First-principles data

Compound	Space group	System	Functional	Remark	Maximum zone-center phonon frequency (no LO-TO splitting) [cm-1]
SnTiZn₂O₆	R3	-	SevenNet-0+D3(BJ) (machine-learned potential)	without LO-TO splitting	648
Nb₂GeC MAX phase	-	-	PBEsol	without LO-TO splitting	634
MoVSi₃Ge	Cm	biaxially strained by +4.5% in the (100) plane	PBEsol	without LO-TO splitting	398
NbScMg₂O₆	Fm3̄m	-	BEEF-vdW	without LO-TO splitting	902